Computed values

monoclinic zirconia [P2_1/c], niobium on the zirconium site adjacent to strontium on the zirconium site (NbZr–SrZr), charge 0, spin 1/2, about C1 symmetry, nucleus: Zr with 7 O at 2.04 to 2.32 Å, 3.91 Å from the atom with the most spin by r²SCAN on HSE06 geometries (remark: this charge is never the stable one; the sign means little, as η is near 1) => quadrupole coupling eQVzz/h of ⁹¹Zr 23.8 MHz